Calculated properties

1. La2Be2GeSi (space group Imm2), (013) surface: r²SCAN surface energy 1.25 J m-2
2. Ca3AlN3 (space group P4/mmm, tetragonal): r²SCAN net spin moment 0.00 μB/atom
3. NiAs-type FeSb (space group P63/mmc): r2SCAN with spin-orbit coupling in second variation orbital magnetic moment of the most magnetic atom (r2SCAN) 0.095 Bohr magnetons
4. U4Co4AlGe (space group P-4, tetragonal): r²SCAN (remark: the magnetic order is undecided) max. atomic moment 1.29 Bohr magnetons, magnetisation μ0M 0.35 T, absolute spin polarisation at the Fermi level 14 %
5. TiCoPd2 (space group P4mm, tetragonal): GGA-PBEsol density 9.92 g/cm³, energy relative to competing phases 21 meV atom⁻¹, density of states at the Fermi energy 0.45 per eV per atom
6. VO2 (space group C2/c, monoclinic): r2SCAN+U density 3.85 g/cm³, energy relative to competing phases 22 meV atom⁻¹; vs expt.: VO2 (P21/c): density = 4.65 g/cm³
7. MgAl3GeN5 (space group Pm, monoclinic): r²SCAN calculated energy gap 4.10 eV
8. MgFeAlS4 (space group P3m1, trigonal): r2SCAN+rVV10 net spin moment 0.00 μB/atom
9. Mn4B (space group Pm-3m, cubic): r²SCAN formation energy -0.03 eV/atom
10. Ta9Ir2Cu (space group P-3c1, trigonal), (01-12) face: r²SCAN surface energy 3.10 J m-2
11. BN (space group F-43m): r²SCAN density 3.50 g/cm³; vs expt.: density = 3.45 g/cm³ (zincblende, experimental, not X-ray)
12. Ca2Al2SiO6(OH)2 (space group I-42m, tetragonal): the RPA on the volume (on r2SCAN's orbitals) RPA equilibrium volume 11.51 Å³/atom
13. SrRu2Te5 (space group Pmn2_1, orthorhombic): r²SCAN formation energy -0.74 eV/atom
14. Co2FeRuS5 (space group R3m), no spin: r2SCAN+rVV10 formation energy -0.41 eV/atom
15. Pd2In3 (space group P-3m1, trigonal): r2SCAN with the coupling to phonons r2SCAN Sommerfeld coefficient 3.92 mJ/(mol K²)
16. Mg2O (space group P4/nmm, tetragonal): r²SCAN net spin moment 0.00 μB/atom
17. YMnF6 (space group C2/c, monoclinic): r2SCAN+U (remark: the magnetic order is undecided) max. atomic moment 3.29 Bohr magnetons, magnetisation μ0M 0.00 T, FM stabilisation energy against the most favourable competing order -0.3 meV per magnetic atom
18. NbV4Ga3 (space group P4/mmm, tetragonal): r²SCAN max. atomic moment 2.02 Bohr magnetons, magnetisation μ0M 0.00 T, absolute spin polarisation at the Fermi level 0.00 %, FM stabilisation energy against the most favourable competing order -224 meV per magnetic atom
19. Ta5F (space group C2/m), no spin: r²SCAN V/N 16.8 Å³/atom
20. In2S (space group P6_3/mmc, hexagonal): HSE calculated energy gap 0.00 eV
21. Li6Mn2ON2S (space group P4bm, tetragonal): HSE calculated min. direct gap 2.12 eV
22. Mg10MnBi6Te2 (space group P3m1): r2SCAN+rVV10 max. atomic moment 4.38 Bohr magnetons, magnetisation μ0M 0.00 T, absolute spin polarisation at the Fermi level 0.00 %, FM stabilisation energy against the most favourable competing order -57 meV per magnetic atom
23. MnF3 (space group C2/c, monoclinic): r2SCAN+U formation energy -2.77 eV/atom; vs expt.: formation enthalpy = -1071 kJ/mol, or -2.775 eV/atom (298.15 K)
24. SrCuScTe3 (space group Cmcm, orthorhombic): r2SCAN+rVV10 density 5.83 g/cm³, energy relative to competing phases -7 meV atom⁻¹, atomization energy per atom 4.27 eV/atom
25. FeIn2Se3S (space group P-1, triclinic): r2SCAN+rVV10 max. atomic moment 2.87 Bohr magnetons, magnetisation μ0M 0.00 T, absolute spin polarisation at the Fermi level 0.00 %, FM stabilisation energy against the most favourable competing order -372 meV per magnetic atom
26. BaBe2(BO3)F3 (space group P6_3, hexagonal): r2SCAN+rVV10 net spin moment 0.00 μB/atom
27. NbSiO4 (space group P1, triclinic): r²SCAN net spin moment 0.00 μB/atom
28. Sc3GeSe2 (space group Immm, orthorhombic), (010) face: r²SCAN surface energy 0.67 J m-2
29. ZrSn2S4 (space group C2/m): r2SCAN+rVV10 density 4.47 g/cm³, energy relative to competing phases 87 meV atom⁻¹, atomization energy per atom 4.59 eV/atom
30. Ti3BC2 (space group Cmcm, orthorhombic), (101) face: r²SCAN work function Φ 4.22 eV
31. Cu2Cr3F21 (space group P-1, triclinic): r2SCAN+U+rVV10 density 3.31 g/cm³, energy relative to competing phases 20 meV atom⁻¹
32. YTiRuO6 (space group P-31c): r²SCAN max. atomic moment 1.58 Bohr magnetons, magnetisation μ0M 0.00 T, FM stabilisation energy against the most favourable competing order -14.6 meV per magnetic atom